{"formula": "VZr2Se5S", "sg": "Cm", "xc": "DFT (LDA)", "remark": "doubtful: it includes the strain energy of another functional's geometry", "mixing enthalpy with respect to P-31m VZr2S6 and P-31m VZr2Se6 [meV/atom]": 0.813}